{"formula": "Be2TaVGa2", "sg": "P-6m2", "xc": "MS2", "mean density of states in a window of roughly ±0.2 eV centred on E_F [states/eV per atom]": 0.559}
{"formula": "Ta2Nb2MoC5", "sg": "R-3m", "xc": "GGA-PBEsol", "mean density of states in a window of roughly ±0.2 eV centred on E_F [states/eV per atom]": 0.399}
{"formula": "intermetallic MoCoNi₂", "sg": "No. 216", "xc": "DFT-LDA", "mean density of states in a window of roughly ±0.2 eV centred on E_F [states/eV per atom]": 1.246, "Fermi velocity averaged over the Fermi surface [10⁵ m/s]": 1.921, "largest local spin magnetic moment μ_spin [Bohr magnetons]": 0.000}
{"formula": "Ta₂Cr₃CN₄", "sg": "No. 38", "xc": "revPBE", "mean density of states in a window of roughly ±0.2 eV centred on E_F [states/eV per atom]": 0.425, "DOS spin polarization near E_F [%]": 1.92, "largest local spin magnetic moment μ_spin [Bohr magnetons]": 0.397}